Computed values

[RPBE ΔSCF on r2SCAN+rVV10 geometries] clean (010)-oriented NiSi surface (Pnma convention, b shorter than a and c), surface Ni atom (bonded to H and 4 Si; 0.2 Å above the adsorbate-free surface's top heavy atom) beside intact adsorbed SiHMe3, at a coverage of 0.89/nm² (remark: its lab check passed, but had no case like this; the thin slab distorts; the surface is metastable, as it has a lower form; its calibration, in a metal, may not carry over): binding energy Eb of the nickel 2p3/2 level with respect to the Fermi energy after calibration to one experimental line = 853.04 eV
[scalar-relativistic r2SCAN] an isolated pair of neutral Xe and Ir atoms, lowest electronic state found, classical scattering by the repulsive part of the potential, Ir striking Xe at rest, by laboratory energy (remark: not checked against measurements): cross-section for nuclear stopping at an energy of 246 eV = 686 eV Å², cross-section for nuclear stopping at an energy of 739 eV = 1370 eV Å², cross-section for nuclear stopping at an energy of 2464 eV = 2650 eV Å², cross-section for nuclear stopping at an energy of 7392 eV = 4470 eV Å²